Computed values

We ran TASK on a Si dangling bond (backed by three C) near the interface of SiO2 on 4H-SiC(11-20) (0.8 Å into the 4H-SiC from interface 1) (remark: one site in one model; the same calculation in HSE06 failed its lab check) and found that its position of the +1/0 charge transition level relative to the valence-band maximum of 4H-SiC is 1.28 eV and its position of the 0/-1 charge transition level relative to the valence-band maximum of 4H-SiC is 2.74 eV.